Simulation summary

1. zinc-blende ZnS(110), with one H2S for each top Zn, a third of them split into SH and H, band of the scissor of SH2 bonded to Zn (the lower in wavenumber of 2 such; one mode per cell) at the reacting site after the step S-H* + SiMe3(NMe2) → S-SiMe3* + HNMe2, 1.2 nm² cell: rev-vdW-DF2 (remark: the product may have lower forms) harmonic frequency 1099 cm⁻¹
2. reactant complex of the gas-phase protolysis MoCp2Cl2 + CH3OH → Mo(CH3O)Cp2Cl + HCl, singlet state: ωB97X-D3(BJ) Mo-Cl internuclear distance for the bond broken in going from reactants to products 2.46 Å, MBO of the Mo–Cl bond that breaks in the reaction 0.83, H-O internuclear distance for the bond broken in going from reactants to products 0.98 Å, MBO of the H–O bond that breaks in the reaction 0.91, molybdenum–oxygen distance for the bond that the reaction forms 3.80 Å, Mayer bond order of the new Mo–O bond made by the reaction 0.00
3. gas-phase dissociative ionization PdH(hfac) + e⁻ → PdH + hfac⁺ (rearranged) + 2 e⁻, hfac: hexafluoroacetylacetonato: PBE0-D3(BJ)//ωB97X-D3(BJ) (remark: not checked against measurements) thermochemical threshold at 0 K 12.81 eV
4. HfZrO4 [Pc], La on Hf's site, net spin 1 μB at charge 0 and 0 μB at charge -1: DD-r2SCAN (remark: the same atoms are lower as another defect) E(0/-1) - E_VBM 1.11 eV, E_CBM - E(0/-1) 5.22 eV